## Si0.5Ge0.5(100), with OH on each dimer's Si and H on its Ge, on alternate sides of the row, inhibitor layer of aniline (bound by aniline → C6H6N* + H*, opening a bond of the surface), 1.22 nm² cell, 0.8 molecules per nm²
r2SCAN+rVV10 results
remark: this layer may not form
top of the occupied states of the slab on the absolute (vacuum) energy scale: -4.67 eV
slab CBM vs. vacuum: -3.09 eV